At the harmonic transition-state theory on r2SCAN+rVV10//rev-vdW-DF2 level, the reaction Si2H6* → 2 SiH3* on Si-terminated PtSi(011) (axes b < a < c) precovered with 3.8 CH3 per nm² (1.58 nm² cell) (remark: the same calculation in rev-vdW-DF2 missed its lab check on clean surfaces' barriers) shows a lg(k_fwd/s⁻¹) at 200 °C of 5.8, a lg(k_fwd/s⁻¹) at 300 °C of 6.9, a lg(k_fwd/s⁻¹) at 400 °C of 7.6, a log₁₀(k_−1/s⁻¹), reverse step, per site with θ = 1 for each reacting adsorbate, T = 300 °C of -7.0 and a log10 of the probability of reaction per impinging gas molecule at 300 °C, provided the layer does not block it of -4.5.
According to harmonic transition-state theory on rev-vdW-DF2, the reaction SiFCH3* → SiCH3* + F* on Pt(111) (remark: this method missed its lab check on barriers) has a lg(k_fwd/s⁻¹) at 200 °C of -3.0, a lg(k_fwd/s⁻¹) at 300 °C of 0.0, a lg(k_fwd/s⁻¹) at 400 °C of 2.0 and a log₁₀(k_−1/s⁻¹), reverse step, per site with θ = 1 for each reacting adsorbate, T = 300 °C of 13.1.
At the harmonic transition-state theory on RPBE//rev-vdW-DF2 level, SiClCH3* → SiCH3* + Cl* on Co/Si-terminated CoSi2(110) shows a lg(k_fwd/s⁻¹) at 200 °C of 10.2, a lg(k_fwd/s⁻¹) at 300 °C of 10.7, a lg(k_fwd/s⁻¹) at 400 °C of 10.9 and a log₁₀(k_−1/s⁻¹), reverse step, per site with θ = 1 for each reacting adsorbate, T = 300 °C of 7.0.
At the harmonic transition-state theory on optB88-vdW//rev-vdW-DF2 level, MoO2I* dissociation to MoOI* + O* at the (111) surface of molybdenum (remark: the same calculation in rev-vdW-DF2 missed its lab check on barriers; a pose with a barely broken bond is lower) shows a lg(k_fwd/s⁻¹) at 200 °C of 6.1, a lg(k_fwd/s⁻¹) at 300 °C of 7.4 and a lg(k_fwd/s⁻¹) at 400 °C of 8.2.
According to harmonic transition-state theory on r2SCAN+rVV10//rev-vdW-DF2, the reaction AlH3(N(CH3)3)* → AlH2(N(CH3)3)* + H* on Al-terminated γ-TiAl(110) precovered with 17.5 Al per nm² (1.37 nm² cell) (remark: the same calculation in rev-vdW-DF2 missed its lab check on clean surfaces' barriers; the slab's lower magnetic state isn't used; may be too fast, as any rise to the separated fragments isn't counted) has a lg(k_fwd/s⁻¹) at 200 °C of 9.8, a lg(k_fwd/s⁻¹) at 300 °C of 10.5, a lg(k_fwd/s⁻¹) at 400 °C of 11.0 and a log10 of the reactive uptake coefficient per gas-surface collision at T = 300 °C of 0.0.
According to harmonic transition-state theory on RPBE//rev-vdW-DF2, the reaction hfac* → CHC(CF3)O* + CF3CO* on Ir(100) (hfac: hexafluoroacetylacetonate) has a lg(k_fwd/s⁻¹) at 200 °C of 8.1, a lg(k_fwd/s⁻¹) at 300 °C of 9.0, a lg(k_fwd/s⁻¹) at 400 °C of 9.6 and a log₁₀(k_−1/s⁻¹), reverse step, per site with θ = 1 for each reacting adsorbate, T = 300 °C of 2.9.
According to harmonic transition-state theory on optB88-vdW//rev-vdW-DF2, the reaction Rh(acac)(cod)* + O* → Rh(cyclo[CCH2CH2CHCHCH2CH2CH])(acac)* + OH* on Rh(100) (acac: acetylacetonate, cod: 1,5-cyclooctadiene) (remark: the same calculation in rev-vdW-DF2 missed its lab check on barriers) has a log10 k_fwd (s⁻¹ per site, unit coverages) at 200 °C of 8.0, a log10 k_fwd (s⁻¹ per site, unit coverages) at 300 °C of 8.8, a log10 k_fwd (s⁻¹ per site, unit coverages) at 400 °C of 9.3 and a log₁₀(k_−1/s⁻¹), reverse step, per site with θ = 1 for each reacting adsorbate, T = 300 °C of 3.5.
According to harmonic transition-state theory on RPBE//rev-vdW-DF2, the surface reaction Al(CH3)3(ads) + RuCl2(CO)3(ads) → Al(CH3)3Cl(ads) + RuCl(CO)3(ads) on Al/Ru-terminated RuAl(110) (remark: only an estimate, as no saddle converged) has a log10 k_fwd (s⁻¹ per site, unit coverages) at 200 °C of -23.5, a log10 k_fwd (s⁻¹ per site, unit coverages) at 300 °C of -17.0, a log10 k_fwd (s⁻¹ per site, unit coverages) at 400 °C of -12.4 and a log₁₀(k_−1/s⁻¹), reverse step, per site with θ = 1 for each reacting adsorbate, T = 300 °C of -15.5.
At the harmonic transition-state theory on rev-vdW-DF2 level, the reaction HfHCpN* → HfHN* + (Cp)* on Hf/N-terminated HfN(100) (remark: this method missed its lab check on barriers; DFT didn't follow the whole path) shows a lg(k_fwd/s⁻¹) at 200 °C of -2.7, a lg(k_fwd/s⁻¹) at 300 °C of 0.0, a lg(k_fwd/s⁻¹) at 400 °C of 2.0 and a log₁₀(k_−1/s⁻¹), reverse step, per site with θ = 1 for each reacting adsorbate, T = 300 °C of 7.1.
At the harmonic transition-state theory on r2SCAN+rVV10//rev-vdW-DF2 level, the surface step Si2H6* + Cl* → SiH3SiH2* + HCl* on an Ru(0001) slab carrying 5.9 preadsorbed Cl atoms per nm² (1.02 nm² cell) (remark: the same calculation in rev-vdW-DF2 missed its lab check on clean surfaces' barriers; an adsorbate has partly split; it may split as it lands; the barrier may be too high, as the path starts above the reactants' lowest state; a lower path, on which other bonds change too, may exist; the barrier may be too low, as DFT didn't follow the whole path) shows a log10 k_fwd (s⁻¹ per site, unit coverages) at 200 °C of -8.1, a log10 k_fwd (s⁻¹ per site, unit coverages) at 300 °C of -4.4 and a log10 k_fwd (s⁻¹ per site, unit coverages) at 400 °C of -1.8.
According to harmonic transition-state theory on optB88-vdW//rev-vdW-DF2, HCHO(a) → HCO(a) + H(a) on the Al-terminated (100) face of NiAl (remark: the same calculation in rev-vdW-DF2 missed its lab check on barriers) has a lg(k_fwd/s⁻¹) at 200 °C of 6.1, a lg(k_fwd/s⁻¹) at 300 °C of 7.4, a lg(k_fwd/s⁻¹) at 400 °C of 8.3, a log₁₀(k_−1/s⁻¹), reverse step, per site with θ = 1 for each reacting adsorbate, T = 300 °C of 3.1 and a log10 of the reactive uptake coefficient per gas-surface collision at T = 300 °C of 0.0.
At the harmonic transition-state theory on optB88-vdW//rev-vdW-DF2 level, Ta(CH3O)(NH2)* → Ta(CH3OH)(NH)* on the N-terminated ε-TaN(10-11) surface (remark: the same calculation in rev-vdW-DF2 missed its lab check on barriers) shows a lg(k_fwd/s⁻¹) at 200 °C of -5.0, a lg(k_fwd/s⁻¹) at 300 °C of -2.0, a lg(k_fwd/s⁻¹) at 400 °C of 0.1 and a log10 kb(300 °C) in s⁻¹, backward reaction of 8.1.